* amorphous indium zinc oxide with an atomic In:Zn ratio of 1:2, O atom (of those within 4 Å) whose 1s level changes most at interstitial H (charge -1): HSE06 ΔSCF on r2SCAN geometries (remark: not checked against measurements; a learned potential made the glass; some sites may ionize in a larger cell; some sites aren't minima in HSE06; some sites include a lasting rearrangement of the glass; most sites probably have a lower form) 1σ scatter in ΔEB(O 1s) over 28 sites 0.38 eV
* atomic B on the Al-terminated γ-TiAl(110) surface, indices of the four-atom cell, 1.5 B atoms/nm², most stable site: rev-vdW-DF2 vertical position of B above the clean surface's outermost atoms 0.30 angstrom, nearest-neighbor B–Al distance 2.12 angstrom, nearest-neighbor B–Ti distance 2.13 angstrom, Bader charge on B -1.89 e